According to LDA, Zn incorporated on the Pt sublattice (Zn_{Pt}) in trigonal Mg6PtRh2 (space group P-3m1) (1 in 4) has a density of states within about 0.4 eV of the Fermi energy of 0.388 states/eV per atom.
At the MS1 level, Nb incorporated on the Ti sublattice (Nb_{Ti}) (site 3 of 7) in tetragonal Al4Cu3Ti7 (space group P4mm) (7.14% Nb) shows a density of states within about 0.4 eV of the Fermi energy of 0.862 states/eV per atom.
At the PBEsol level, Sr incorporated on the Ba sublattice (Sr_{Ba}) (next to 3 O) in monoclinic Ba6IrO2 (space group C2/m) (1 in 18) shows a density of states within about 0.4 eV of the Fermi energy of 0.660 states/eV per atom.
According to N12, Nb incorporated on the Cu sublattice (Nb_{Cu}) in L12 Cu3Pd (1 in 24) has a density of states within about 0.4 eV of the Fermi energy of 0.303 states/eV per atom.
At the HSE06 level, a neutral Zr monovacancy (V_{Zr}) (6-fold site) in hexagonal N3ZnZr4 (space group P6_3/mmc) (48-atom cell) shows a density of states within about 0.4 eV of the Fermi energy of 0.345 states/eV per atom.
At the optPBE-vdW level, Te incorporated on the Se sublattice (Te_{Se}) (6-fold site) in tetragonal Sc6Se8Zr (space group I4/mmm) (1 in 16) shows a density of states within about 0.4 eV of the Fermi energy of 0.606 states/eV per atom.
According to PBEsol, Fe incorporated on the Co sublattice (Fe_{Co}) in tetragonal CoRu3Si4Y2 (space group P-4m2) (1 in 4) has a density of states within about 0.4 eV of the Fermi energy of 0.528 states/eV per atom.
At the PBEsol level, Au substituting for Ta in α-Ta2C (space group P-3m1) (1 in 18) shows a density of states within about 0.4 eV of the Fermi energy of 0.311 states/eV per atom.
At the HSE06 level, Li incorporated on the Ag sublattice (Li_{Ag}) (next to 8 Ag and 4 Zn) in monoclinic Ag4Zn (space group C2/m) (1 in 28) shows a density of states within about 0.4 eV of the Fermi energy of 0.236 states/eV per atom.
At the r2SCAN level, tetragonal Ge2LaRh4 (space group P4_2/mnm) shows a density of states within about 0.4 eV of the Fermi energy of 0.654 states/eV per atom.
At the HSE12s level, Zn incorporated on the Ge sublattice (Zn_{Ge}) in L12 GeNi3 (1 in 8) shows a density of states within about 0.4 eV of the Fermi energy of 0.472 states/eV per atom.
At the optPBE-vdW level, monoclinic Cr21NbV2 (space group C2/m) shows a density of states within about 0.4 eV of the Fermi energy of 0.688 states/eV per atom.